Mg3HfZr2N6 (C2/m)
functional: r²SCAN shifted to the HSE06 gap
refractive index in the long-wavelength limit: 2.66
ε∞: 7.06
refractive index at 589 nm: 2.85
optical anisotropy Δn in the long-wavelength limit: 0.211
refractive-index anisotropy at 589 nm: 0.248
direct optical absorption onset E_onset at 1 μm⁻¹: 3.16 eV